Q: What does r²SCAN+rVV10 give for a free-standing (101) film of 6 cation layers cut from rutile (P42/mnm) SnO2 (with 1 × (O replaced by 2 Cl) on each face per 27 Å² cell) (remark: not checked against measurements)?
A: The average bond length d_avg of Cl at the surface (cation coordination number 1) is 2.37 angstrom, the ⟨q_Bader⟩ for surface Cl coordinated by 1 cation is -0.55 e, the average bond length of 2-fold coordinated surface Cl is 2.51 angstrom, the mean Bader charge q_B of μ_2-Cl at the surface is -0.52 e, the average bond length of 2-fold coordinated surface O is 1.95 angstrom and the mean Bader charge q_B of μ_2-O at the surface is -1.21 e.

Task: estimate the r²SCAN+rVV10 result for rutile TiO2 with 1 Ti replaced by Al and 1 interstitial hydrogen in a supercell of 8 formula units (lowest arrangement found, (101) film clamped to the lattice of SnO2, space group P1, the ideal rutile cell's axes) (remark: not checked against measurements; for one orientation of the dopants; the cell is polar, so this may be a frozen ferroelectric's response; undoped rutile TiO2 comes out much too soft; includes local shifts around the defects).
Answer: ionic polarisation using formal charges 21.8 μC cm⁻²

Q: What does r²SCAN+rVV10 give for Pca2_1 HfO2:Si with 6.25% Si on the cation sublattice and 3.12% uncompensated O vacancies on the O sublattice (stress-free, one quasi-random Hf30Si2O62 cell) (remark: not checked against measurements)?
A: The orientationally averaged static dielectric constant, clamped cell is 21.9, the mean high-frequency relative permittivity is 5.00, the ε_aa(0) at fixed strain, a being the long axis is 18.9, the strain-clamped static dielectric constant ε_bb is 23.9 and the static dielectric constant along the polar c axis at fixed strain is 22.9.

Q: What does transition-state theory on r²SCAN+rVV10 give for the reaction [C2H5O]* + Hf(NMe2)4 → NMe2* + [C2H5O]Hf(NMe2)3 (Hf(NMe2)4 = tetrakis(dimethylamido)hafnium) at a full inhibitor layer of ethanol (bound by EtOH + OH* → C2H5O* + H2O; 5.9 per nm²) on OH-terminated amorphous HfO2 (6.7 OH nm⁻²) (1.19 nm² cell, gas at 10 Pa) (remark: not checked against measurements; from a constrained structure, not a true saddle; one patch of a glass that a learned potential made; with estimated vibrations)?
A: The Arrhenius activation energy for reaction from the adsorbed state (250 °C) is 2.54 eV, the log₁₀ of the Arrhenius prefactor for the surface reaction starting from the adsorbed state, in s⁻¹, at 250 °C is 7.5, the lg(k/s⁻¹) for the reaction starting from the adsorbed state, 250 °C is -17.0, the log k_b (base 10, backward reaction, s⁻¹) at 250 °C is -5.1 and the log10 of the reactive uptake coefficient at 250 °C is -29.1.